compound & symmetry & method & formation energy [eV/atom] & measured \\
\hline
Ba2AmHfO6 & P4/mmm & r2SCAN & -3.33 & - \\
Sc$_5$GaTe$_4$ & No. 87 & r2SCAN+rVV10 & -1.21 & - \\
InSb$_2$Te$_4$ & No. 166 & r2SCAN & -0.19 & - \\
Bi$_2$AlSe$_2$BrCl$_4$ & No. 2 & r2SCAN+rVV10 & -1.18 & - \\
ZrAl4C4 & P-3m1 & r2SCAN & -0.39 & - \\
LuScO$_2$ & No. 166 & r2SCAN & -3.14 & - \\
RbCuTe$_3$ & No. 2 & HSE06 & -0.44 & - \\
α-MoSi2 & I4/mmm & r2SCAN+rVV10 & -0.50 & formation enthalpy -131.9 kJ/mol (298 K) \\